Q: What does HSE06 on r²SCAN geometries give for a Ga atom (bonded to 4 O; 2.83 Å from the defect) at an O vacancy (charge +2; the missing O was bonded to 1 In, 1 Ga and 1 Zn; nearest metals Ga at 2.4 Å, Zn at 2.6 Å, In at 2.6 Å, Ga at 2.8 Å and Ga at 2.9 Å) in amorphous indium gallium zinc oxide with an atomic ratio of In:Ga:Zn = 1:4:1 (remark: such values missed their lab check; a learned potential made the glass)?
A: The ⁷¹Ga quadrupolar coupling constant C_Q is -11.8 MHz.

Q: What does LAK on r²SCAN geometries give for a Ga atom (bonded to 6 O; to 5 O without the defect; 3.96 Å from the defect) at interstitial H (charge -1; as H on metal; nearest metals Ga at 1.6 Å, Ga at 2.3 Å, Ga at 2.6 Å, Ga at 3.0 Å and Ga at 3.2 Å) in amorphous Ga-Zn mixed oxide with a molar Ga-to-Zn ratio of 5:1 (remark: such values missed their lab check; a learned potential made the glass; usually not the lowest form at this charge)?
A: The ⁷¹Ga quadrupolar coupling constant C_Q is -18.4 MHz.

Q: What does HSE06 on r²SCAN geometries give for a Ga atom (bonded to 4 O at 1.81 to 1.92 Å) in amorphous In-Ga-Zn oxide (In:Ga:Zn = 2:1:2) (defect-free, quenched sample 5) (remark: such values missed their lab check; a learned potential made the glass; the sign means little, as η is near 1)?
A: The ⁷¹Ga quadrupolar coupling constant C_Q is 20.0 MHz.

Task: estimate the LAK on r²SCAN geometries result for a Ga atom (bonded to 4 O; 3.92 Å from the defect) at two interstitial H from a split H2 (charge 0; as one H on metal and a hydroxyl; the metals nearest to either H are Zn at 1.7 Å, Zn at 1.7 Å, Zn at 2.3 Å, Ga at 2.4 Å and Ga at 2.6 Å) in low-density a-InGaZnO4 model with ρ = 5.53 g·cm⁻³ (remark: such values missed their lab check; a learned potential made the glass).
Answer: ⁷¹Ga quadrupolar coupling constant C_Q -14.4 MHz

Task: estimate the r²SCAN result for a Ga atom (with a share of the trapped electrons; neighbours O at 1.87, 1.95 and 1.97 Å; nearest metal Ga at 2.42 Å; 1.6 Å from the defect) at an O vacancy (charge 0; the missing O was bonded to 3 Ga; nearest metals Ga at 1.4 Å, Ga at 1.6 Å, Ga at 2.3 Å, In at 3.2 Å and In at 3.7 Å) in amorphous In-Ga mixed oxide with a molar In-to-Ga ratio of 1:2 (remark: such values missed their lab check; a learned potential made the glass; includes a lasting rearrangement of the glass).
Answer: ⁷¹Ga quadrupolar coupling constant C_Q -21.2 MHz and quadrupolar asymmetry parameter η_Q 0.84

Q: What does r²SCAN give for a Ga atom (bonded to 4 O; 3.96 Å from the defect) at an O vacancy holding one H (charge +1; as H on metal; the missing O was bonded to 2 Ga and 1 Zn; nearest metals Ga at 1.8 Å, Zn at 2.0 Å, Ga at 2.8 Å, Zn at 3.3 Å and Ga at 3.5 Å) in amorphous In-Ga-Zn oxide (In:Ga:Zn = 1:3:2) (remark: such values missed their lab check; a learned potential made the glass; includes a lasting rearrangement of the glass)?
A: The ⁷¹Ga quadrupolar coupling constant C_Q is 16.3 MHz and the quadrupolar asymmetry parameter η_Q is 0.36.

Task: estimate the LAK on r²SCAN geometries result for a Ga atom (bonded to 5 O; 3.10 Å from the defect) at interstitial H (charge -1; as a hydroxyl; nearest metals Ga at 2.4 Å, In at 2.7 Å, In at 2.8 Å, Ga at 3.0 Å and Ga at 3.1 Å) in amorphous In-Ga mixed oxide with a molar In-to-Ga ratio of 1:1 (remark: such values missed their lab check; a learned potential made the glass; it may ionize in a larger cell; metals trap two of the electrons, and in HSE06 such forms are almost never as stable as charge +1).
Answer: ⁷¹Ga quadrupolar coupling constant C_Q 21.0 MHz

Task: estimate the HSE06 on r²SCAN geometries result for a Ga atom (bonded to 4 O at 1.82 to 1.90 Å) (the lower in coupling of 2 such) in amorphous In-Ga mixed oxide with a molar In-to-Ga ratio of 1:5 (defect-free, quenched sample 7) (remark: such values missed their lab check; a learned potential made the glass).
Answer: ⁷¹Ga quadrupolar coupling constant C_Q 22.4 MHz

Task: estimate the HSE06 on r²SCAN geometries result for a Ga atom (bonded to 4 O at 1.83 to 1.88 Å) (the higher in coupling of 2 such) in amorphous In-Ga-Zn oxide (In:Ga:Zn = 2:3:1) (defect-free, quenched sample 5) (remark: such values missed their lab check; a learned potential made the glass).
Answer: ⁷¹Ga quadrupolar coupling constant C_Q 12.1 MHz

Q: What does r²SCAN give for a Ga atom (bonded to 4 O; 2.67 Å from the defect) at an O vacancy (charge 0; the missing O was bonded to 2 Ga; nearest metals Ga at 1.4 Å, Ga at 1.6 Å, Ga at 2.7 Å, Ga at 3.6 Å and Ga at 3.6 Å) in a-Ga2O3 (remark: such values missed their lab check; a learned potential made the glass; the sign means little, as η is near 1)?
A: The ⁷¹Ga quadrupolar coupling constant C_Q is -21.0 MHz and the quadrupolar asymmetry parameter η_Q is 0.95.

Q: What does r²SCAN give for a Ga atom (bonded to 4 O; 3.53 Å from the defect) at an O vacancy holding one H (charge -1; as H on metal; the missing O was bonded to 2 Ga and 1 Zn; nearest metals Ga at 1.6 Å, Zn at 2.0 Å, Ga at 2.9 Å, Zn at 3.0 Å and Zn at 3.3 Å) in amorphous Ga-Zn mixed oxide with a molar Ga-to-Zn ratio of 1:5 (remark: such values missed their lab check; a learned potential made the glass; metals trap two of the electrons, and in HSE06 such forms are almost never as stable as charge +1)?
A: The ⁷¹Ga quadrupolar coupling constant C_Q is -17.3 MHz and the quadrupolar asymmetry parameter η_Q is 0.73.

Q: What does HSE06 on r²SCAN geometries give for a Ga atom (bonded to 4 O at 1.85 to 1.91 Å) in amorphous Ga-Zn mixed oxide with a molar Ga-to-Zn ratio of 2:1 (defect-free, quenched sample 6) (remark: such values missed their lab check; a learned potential made the glass)?
A: The ⁷¹Ga quadrupolar coupling constant C_Q is 21.6 MHz.